ZrTi2VSi4 (Pmmm) was studied in r2SCAN+D3(BJ)-ATM, where its volume per atom equals 14.7 Å3/atom.
HfTi4V2N7 (R3m) was studied in SevenNet-l3i5 (machine-learned potential), where its lowest zone-centre optic mode frequency (negative when imaginary) equals 69.44 cm^-1.